Computed values

aqueous cleavage of the Si-O bond of Si(OH)2F-OSi(OH)3 (a cluster model of SiO2) by water (helped by acetic acid), 1 M etchant, 3 more waters treated explicitly, associative channel by ωB97M-V/SMD//B3LYP-D4 (remark: this method missed its lab check) => Gibbs energy of the reactant complex relative to the separated reactants (25 °C) -0.2 kJ/mol, Gibbs energy of the first transition state relative to the separated reactants (Si-O forms, 25 °C) 30.5 kJ/mol, Gibbs energy of the first intermediate relative to the separated reactants (adduct, 25 °C) 27.8 kJ/mol, Gibbs energy of the second transition state relative to the separated reactants (2 H transfers, 25 °C) 55.0 kJ/mol, Gibbs energy of the second intermediate relative to the separated reactants (adduct, 25 °C) 45.0 kJ/mol, Gibbs energy of the third transition state relative to the separated reactants (Si-O breaks, 25 °C) 47.6 kJ/mol
germanium, N at a substitutional site, net charge -1 per defect, number density 1 x 10^20/cm^3, scattering by free charge carriers excluded by PBEsol (partly with r2SCAN force constants) + T-matrix and Boltzmann transport (remark: the same calculation in r2SCAN missed its lab check on dopants that give free carriers; from a small supercell, whose images affect the defect strongly; the host's gap nearly or wholly closes in this functional; the force constants are rough) => lattice thermal conductivity at 300 K (with only the defect's mass change) 44.2 W/(m K), lattice thermal conductivity at 300 K (with only the defect's force-constant change) 38.2 W/(m K)
α-Al2O3 (R-3c), interstitial Rh, net spin 1 μB at charge 0 and 0 μB at charge -1 by HISS (remark: such values missed their lab check) => vertical emission energy if radiative (electron capture at charge 0) 0.71 eV, vertical photoionization energy (electron release from charge -1) 4.83 eV, vertical emission energy if radiative (hole capture at charge -1) 4.61 eV, vertical photoionization energy (hole release from charge 0) 8.74 eV
isolated neutral Mo–Lu atom pair, lowest-energy electronic solution found, head-on encounter, energy as ECM by scalar-relativistic PBE0 (remark: not checked against measurements) => distance of closest approach (at 1000 eV) 0.699 Å, distance of closest approach (at 3000 eV) 0.517 Å
bare (001) surface of C54-TiSi2, C atom (bonded to 2 C and O, and to Si of the surface) of intact adsorbed acetylacetone (enol), θ = 0.64 nm⁻² by RPBE ΔSCF on r2SCAN+rVV10 geometries (remark: its lab check passed, but had no case like this; the thin slab distorts; the surface is metastable, as it has a lower form) => core-level C 1s binding energy (from the Fermi level, calibrated to one measured line) 286.03 eV
excess Zn atom in non-crystalline AlN, charge state q = +2, lowest-energy site per supercell, averaged over supercells by DFT (r2SCAN) (remark: a learned potential made the glass) => Bader charge of Zn 0.98 e, net spin moment 0 μB
gaseous SiCl2⁺, doublet, cation of: silicon dichloride by ωB97X-D3(BJ) => zero-point energy 0.092 eV
[LaF6]3- (solvent: water), singlet state, octahedral geometry by ωB97M-V/SMD//B3LYP-D4 with no outer waters => Wiberg bond order from La to F 0.42
the reaction 3 Ir(EtCp)(cod)(g) + 5 SiH3N(CH3)2(g) → Ir3Si5(s) + 3 cyclo[C(CHCH3)CHCHCHCH](g) + 3 CHCCCH(g) + 17/2 C2H2(g) + 5 HCN(g) + 28 H2(g), cod: 1,5-cyclooctadiene by rev-vdW-DF2 (remark: this method missed its lab check, putting depositions too far uphill) => electronic reaction energy 45.64 eV, reaction free energy with each gas at 1 bar (200 °C) 12.45 eV, reaction free energy with each gas at 1 bar (300 °C) 6.82 eV, reaction free energy with each gas at 1 bar (400 °C) 1.12 eV
one Cr atom on suspended single-layer 1H-MoSe2 with one O substituting for Se on the upper side by r2SCAN+rVV10 (remark: this method missed its lab check) => binding energy (at its deepest site, against the free atom, positive if bound) 1.44 eV, energy relative to the free atom (at the transition state for passing through) 0.71 eV, energy relative to bulk Cr (at its deepest site) 2.31 eV, energy relative to bulk Cr (at the transition state for passing through) 4.46 eV, energy relative to an adatom on the pristine sheet (at its deepest site) -0.28 eV, energy relative to an adatom on the pristine sheet (at the transition state for passing through) 1.87 eV
Al(CH3CH(CH2)CH3)Cp adsorbed on Al-terminated γ-TiAl(110) by optB88-vdW//rev-vdW-DF2 (remark: the same calculation in rev-vdW-DF2 missed its lab check) => formation energy (against Al(s), CH4(g) and H2(g)) 6.89 eV
gaseous AlCl(NHMe), name: chloro(methylamido)aluminium by ωB97X-D3(BJ) => zero-point energy 1.528 eV, lowest harmonic wavenumber 123 cm-1, highest harmonic wavenumber 3621 cm-1
CaRh2Ge2 (I4/mmm), J ⟂ [1-10] within the (111) surface plane, single crystal, Fuchs-Sondheimer-type diffuse surfaces with p = 0 by r2SCAN + a Boltzmann size-effect model (remark: not checked against measurements; its bulk resistivity comes from a calculation that missed its lab check) => thin-film resistivity at 295 K (5 nm thick) 20.7 μΩ cm, thin-film resistivity at 295 K (10 nm thick) 15.3 μΩ cm, thin-film resistivity at 295 K (20 nm thick) 12.3 μΩ cm
the reaction (MeCp)* + O* → cyclo[C(CH2)CHCHCHCH]* + OH* on Rh(111) by rev-vdW-DF2 (remark: this method missed its lab check; the barrier may be too low, as DFT didn't follow the whole path) => activation barrier from the separately adsorbed reactants 1.10 eV
B2 ScRu (Pm-3m), r2SCAN structure by LAK + Boltzmann transport with a constant mean free path (remark: the same calculation in r2SCAN missed its lab check) => ordinary weak-field Hall coefficient at 295 K (negative if electron-like) 0.883 ×10⁻¹⁰ m³/C
regular near-interface Si–Si bond in SiO2/Si(001) model 2, 1.9 Å from interface 1 into the Si, bonds to 2 O and 2 Si by hybrid DFT (HSE06) (remark: one site in one model; this method missed its lab check) => effective correlation energy U (charge +1) -1.18 eV
tetragonal P42/nmc Hf0.5Zr0.5O2 co-doped with Y on 6.25% of cation sites and F on 3.12% of anion sites, stress-free, Hf15Zr15Y2O62F2 SQS supercell, one configuration by DFT (r2SCAN) (remark: not checked against measurements; the tetragonal cell has distorted in this method) => shortest edge of the pseudocubic cell 5.108 Å, middle edge of the pseudocubic cell 5.115 Å, longest edge of the pseudocubic cell 5.224 Å
beta-silicon nitride, Si self-interstitial, spin-polarized, total moment 1 μB at charge state +1 and 0 μB at charge state 0 by r2SCAN + one-dimensional multiphonon theory with HSE06 coupling (remark: the spin is unsure; other routes probably dominate; depends on where the coupling is taken; such values missed their lab check badly, and real capture can be far faster) => direct multiphonon capture cross-section at 300 K (electron capture at charge +1) 5.6e-18 cm²
alpha-quartz germania (P3121), interstitial Mo atom by DFT (r2SCAN) (remark: the spin is unsure; a lower state may be missing) => unpaired electrons (charge 0) 2, unpaired electrons (charge -1) 1, unpaired electrons (charge -2) 2, local moment on the Mo atom (charge +5, in its PAW sphere) 0.81 μB, local moment on the Mo atom (charge +4, in its PAW sphere) 1.68 μB, local moment on the Mo atom (charge +3, in its PAW sphere) 0.81 μB
atomic H adsorbed on Si0.5Ge0.5(100), with OH on each dimer's Si and H on its Ge, on alternate sides of the row, θ = 0.82 nm⁻² by rev-vdW-DF2//r2SCAN+rVV10 (remark: not checked against measurements; one random arrangement of the alloy; a bond of the surface opens) => adsorption energy (negative if bound) -1.59 eV, adsorption energy (against half a free H2 molecule) 0.84 eV
zinc orthostannate (P4122), Sb atom occupying a Zn lattice site, Wyckoff position 4c, coordinated by 4 O at an average distance of 1.99 Å by G0W0@r2SCAN + r2SCAN relaxation energies (remark: a charge may not be stable; the host's gap may be too narrow; not converged with the cell's size; not checked against measurements) => transition level above valence band (+2/+1) 2.02 eV
Cu-for-W substitution in a freestanding 2H-phase WS2 monolayer by r2SCAN+rVV10 + SOC (remark: such values missed their lab check) => transition level above valence band (+1/0) 0.00 eV, transition level below conduction band (+1/0) 1.71 eV, transition level relative to the vacuum level (+1/0) -5.72 eV, transition level above valence band (0/-1) 1.01 eV, transition level below conduction band (0/-1) 0.70 eV, transition level relative to the vacuum level (0/-1) -4.71 eV
Sb-substituted polar orthorhombic ZrO2 with Sb on 12.5% of cation sites and 3.12% of the O sites vacant to compensate it, cell relaxed to zero stress, single Zr28Sb4O62 SQS, lowest-energy polarization inversion path found with no imposed uniformity, 32 f.u. by DFT (r2SCAN) (remark: not checked against measurements; its saddle is one of uniform reversal) => switching barrier 25.8 meV per formula unit
reaction Co(CO)* → Co* + CO* on Si-terminated CoSi2(111) precovered with 2.7 Co per nm², surface cell area 1.12 nm² by harmonic transition-state theory on r2SCAN+rVV10//rev-vdW-DF2 (remark: the same calculation in rev-vdW-DF2 missed its lab check on clean surfaces' barriers; may include the slab's own magnetism; only an estimate, as no saddle converged) => log10 of the forward rate constant in s⁻¹ (200 °C) -0.2, log10 of the forward rate constant in s⁻¹ (300 °C) 2.0, log10 of the forward rate constant in s⁻¹ (400 °C) 3.5